DFT results

According to r²SCAN+rVV10, a 6-atom Bi cluster on bare ZrN(100) (lowest flat-lying form) (remark: the flat form isn't level) has a shortest Bi-Bi distance within the cluster of 3.00 Å, a shortest distance to a surface N atom of 2.32 Å, a net Bader charge on the cluster of -2.10 e, a net Hirshfeld spin moment on the cluster of 0.0 μB and an adhesion energy against the free cluster frozen in this shape (positive if bound) of 10.64 eV.
According to r²SCAN+rVV10, Bi_2 cluster on the clean InP(110) surface (lowest flat-lying form) has a shortest Bi-Bi distance within the cluster of 2.97 Å, a shortest distance to a surface P atom of 2.77 Å, a net Bader charge on the cluster of 0.23 e, a net Hirshfeld spin moment on the cluster of 0.0 μB and an adhesion energy against the free cluster frozen in this shape (positive if bound) of 2.30 eV.
According to r²SCAN+rVV10, Bi 3-mer on clean Si(100) reconstructed p(2×2) with buckled dimers (lowest flat-lying form) has a shortest Bi-Bi distance within the cluster of 3.34 Å, a shortest distance to a surface Si atom of 2.69 Å, a net Bader charge on the cluster of 0.20 e, a net Hirshfeld spin moment on the cluster of 0.8 μB and an adhesion energy against the free cluster frozen in this shape (positive if bound) of 7.71 eV.